Q: What does r2SCAN give for Sr₄CaNb₃O₁₂ (space group Im3̄m)?
A: The average Sr Bader charge is 1.65 e, the average Ca Bader charge is 1.52 e, the average Nb Bader charge is 2.74 e and the average O Bader charge is -1.36 e.